Calculated properties

[GGA-PBE] B2 ScCd (#221): mean density of states in a window of roughly ±0.2 eV centred on E_F = 1.084 states/eV per atom, avg. Fermi velocity v_F = 3.216 10⁵ m/s
[SCAN] cubic CsCdH3 (#221): mean density of states in a window of roughly ±0.2 eV centred on E_F = 0.058 states/eV per atom